First-principles data

crystal	symmetry	case	functional	remark	result
SiMe2(NMe2)2 adsorbed on a free monolayer of WS2	-	molecularly adsorbed at 0.72 per nm²	ωB97M-V//r²SCAN+rVV10	not checked against measurements	E<sub>ad</sub> (negative values indicate attraction to the surface) -0.67 eV
polar orthorhombic (Pca21) HfO<sub>2</sub> with La on 6.25% of the cation sites and Ta on 6.25% of the cation sites	-	(001) thin film, in-plane biaxial strain -2%, one Hf<sub>28</sub>La<sub>2</sub>Ta<sub>2</sub>O<sub>64</sub> quasirandom supercell, homogeneous ferroelectric switching along the Pbcm path in which O²⁻ penetrates the cation planes	r²SCAN+rVV10	this method missed its lab check; real films switch at far lower fields	E<sub>c</sub> (intrinsic, max. path slope, forward) 17.4 MV/cm; theoretical intrinsic coercivity from the steepest slope of the polarization-reversal path, backward 15.8 MV/cm
layered hexagonal (held flat) AlN with Be on 25% of the cation sites and Ti on 25% of the cation sites	-	stress-free, one quasi-random Al24Be12Ti12N48 cell	r²SCAN+rVV10	-	average Bader charge of Al 2.52 e; average Bader charge of Be 1.74 e; average Bader charge of Ti 2.04 e; average Bader charge of N -2.21 e
α-quartz SiO2(0001) with 9.7 geminal silanols per nm²	-	etch step (*O)SiF3 + ClF3(g) → *OClF2 + SiF4(g) (ClF3 breaking the last Si-O back bond; once the site has reacted with 1 HF), 1.44 nm² cell	RPBE//r²SCAN+rVV10	not checked against measurements	binding energy of the reactant to the surface (negative if bound) -0.08 eV; overall reaction energy (isolated reactants to isolated products) -0.05 eV; overall reaction energy at the best site identified (reactants and products both separated) -0.38 eV; energy change on forming the adsorbed products from the separated reactants 0.02 eV
amorphous indium zinc oxide with an atomic In:Zn ratio of 1:3	-	O atom (bonded to 1 In and 3 Zn; 2.97 Å from the defect) at an O vacancy with one H 4.1 Å away (charge -1; as H on metal; the missing O was bonded to 1 In and 3 Zn; the metals nearest to the vacant site are In at 1.4 Å, Zn at 1.8 Å, Zn at 2.1 Å, Zn at 2.7 Å and Zn at 3.3 Å)	LAK on r²SCAN geometries	such values missed their lab check; a learned potential made the glass; it may ionize in a larger cell; metals trap two of the electrons, and in HSE06 such forms are almost never as stable as charge +1	C_Q(¹⁷O) 2.62 MHz
oxygen-vacancy–sulfur complex near the interface of an amorphous HfO<sub>2</sub> film on amorphous In<sub>3</sub>GaZn<sub>2</sub>O<sub>8</sub>	-	distance from interface 1 into the amorphous HfO<sub>2</sub>: 0.1 Å	DFT-HSE06	one site in one model; one charge is only metastable; the glass itself may hold the carrier; the defect moves or rebonds away from this site; includes a wider rearrangement of the stack; its depth differs with its charge; this method missed its lab check	(+4/+3) charge transition level above the a-In<sub>3</sub>GaZn<sub>2</sub>O<sub>8</sub> VBM 2.27 eV
Pt adatom on monolayer MoS<sub>2</sub>, biaxial tensile strain ε = 1.5%, single-adatom limit	-	-	transition-state theory on r²SCAN+rVV10	this method missed its lab check on barriers	k<sub>hop</sub> per path along the easiest direction (T = 25 °C) 9.1 s⁻¹; k<sub>hop</sub> per path along the easiest direction (T = 100 °C) 1900 s⁻¹; k<sub>hop</sub> per path along the easiest direction (T = 250 °C) 810000 s⁻¹; k<sub>hop</sub> per path along the easiest direction (T = 400 °C) 2.3e+07 s⁻¹
short-circuited oxide capacitor of tetragonal BaTiO<sub>3</sub> (001) (P4mm) on SrRuO<sub>3</sub>(001) and under SrVO<sub>3</sub>(001), both electrodes with SrO termination	-	17 cation planes thick, ending in TiO2, cubic perovskite SrRuO3 and cubic perovskite SrVO3 strained to fit the film, abrupt single-domain model, polarized away from the top interface	r²SCAN+rVV10	not checked against measurements	out-of-plane strain at the film center relative to bulk with the same in-plane lattice parameters -0.4 %; mean out-of-plane polar cation–anion off-centring in the bulk material 0.14 Å
bare MgO(100)	-	ligand transfer O* + PCl3 → O-PCl2* + Cl*, which hands Cl to a top Mg atom (originally bonded to 5 O), 1.41 nm² cell	ωB97M-V//r²SCAN+rVV10	not checked against measurements; a higher saddle may lie on the way; the saddle covers only a later part of the step; the saddle covers only part of the step; the saddle may be that of another motion	activation energy of the reverse reaction 0.01 eV
freestanding Hf<sub>0.5</sub>Zr<sub>0.5</sub>O<sub>2</sub> membrane with (011) faces and 12 cation layers, derived from the polar oIII polymorph (Pca2_1)	-	bare faces, alternately stacked Hf and Zr planes, polar direction parallel to c	one-shot HSE06 on r²SCAN+rVV10 orbitals and geometries	this method missed its lab check; it may have no barrier to the lower form; only metastable; the k-mesh can miss a band edge	bulk-based ionization potential (IP) of the positive polar face 5.75 eV; ionisation energy I from bulk E<sub>v</sub> at the surface with negative bound charge 8.74 eV
bare TiN(100)	-	C atom (bonded to 3 H and Si; one of 2 alike) of intact adsorbed SiMe2Cl2, coverage 0.86 per nm²	r²SCAN ΔSCF on r²SCAN+rVV10 geometries	its lab check passed, but had no case like this; partly dissociated, with a bond stretched by over 18%; at best metastable, as a reacted form is lower	E<sub>B</sub>(C 1s) (E<sub>F</sub> = 0, calibrated to one experimental line) 285.08 eV
triniobium aluminide (Nb<sub>3</sub>Al)	Pm-3n	free-standing (100) slab, 0.72 nm thick,, 5-layer slab, Al/Nb-terminated on both sides	DFT-r2SCAN	magnetic here, unlike the bulk, perhaps spuriously	geometry-optimised interlayer separation (layers 1 and 2 from the top) 1.055 Å; geometry-optimised interlayer separation (layers 2 and 3 from the top) 1.432 Å; geometry-optimised interlayer separation (layers 3 and 4 from the top) 1.432 Å